DFT results

compound & symmetry & functional & remark & volume [Å³ per atom] \\
\hline
PtCo5MoTa & P1 & r2SCAN meta-GGA & doubtful & 12 \\
La4Lu2IrTe2 & Amm2 & optPBE-vdW & - & 30 \\
Cu5Rh2 & C2/c & r2SCAN meta-GGA & - & 12 \\
Mg2SrO3 & Immm & rigid-ion Morse (force field) & - & 12 \\
PbSn3Rh2 & Fmm2 & DFT (PBEsol) & - & 20 \\
Si3CN4 & Pm & PET-MAD-S 1.6 (machine-learned potential) & - & 11 \\
Ru2ScCP & Cmcm & DFT (PBEsol) & - & 14 \\
BaNi2P4 & I4/mmm & SOGGA & - & 17 \\